{"compound": "rutile SnO2", "space_group": "P42/mnm", "system": "Al on Sn's site next to a vacancy of O, charge +2, spin 1/2, about Cs symmetry, nucleus: Sn with 6 O at 2.02 to 2.24 Å, 2.24 Å from the atom with the most spin", "method": "PBEsol on HSE06 geometries", "remark": "the isotropic part lacks core polarization", "isotropic ¹¹⁹Sn hyperfine coupling constant A_iso [MHz]": 137, "¹¹⁹Sn dipolar hyperfine coupling T (A∥ = a_iso + 2T) [MHz]": 4.34}